Calculated properties

DFT (r2SCAN) gives Ti6RuTe2 (space group P-62m) a Fermi-level density of states g(EF) in the presence of SOC of 0.85 per eV per atom. DFT (r2SCAN) gives Ti10CoAs5 (space group I422) a net magnetic moment μ of 0.00 μ_B/atom. hybrid DFT (HSE06) predicts that orthorhombic PuK3O4 (space group Cmmm, orthorhombic) has a calculated direct band gap of 3.15 eV. DFT (r2SCAN) gives monoclinic GaInIrCa (space group C2/m, monoclinic) an electron occupation of the 4s subshell per gallium atom of 1.3, a mean energy of the filled gallium 4s states measured from the Fermi level of -6.53 eV, an electron occupation of the 4p subshell per gallium atom of 2.3 and a mean energy of the filled gallium 4p states measured from the Fermi level of -3.09 eV. DFT (r2SCAN) predicts that monoclinic Zn3Pt2Ca2 (space group C2/m, monoclinic) has a ⟨q_Bader⟩(Ca) of 1.39 e, a ⟨q_Bader⟩(Pt) of -1.47 e and a ⟨q_Bader⟩(Zn) of 0.06 e. r2SCAN+U+rVV10 gives monoclinic N2H7VO5P (space group P2_1, monoclinic) a cell volume per atom of 8.5 Å³ per atom. DFT (r2SCAN) gives orthorhombic SnSbO2Br (space group Cmcm, orthorhombic) a hole eff. mass (c direction) of 0.57 m0, a hole eff. mass (a direction) of 0.85 m0 and a b-axis hole mass mh,b of 2.9 m0. r2SCAN+rVV10 predicts that monoclinic ZrTe2 (zirconium(IV) telluride) (space group C2/m, monoclinic) has a bulk modulus K of 65 GPa.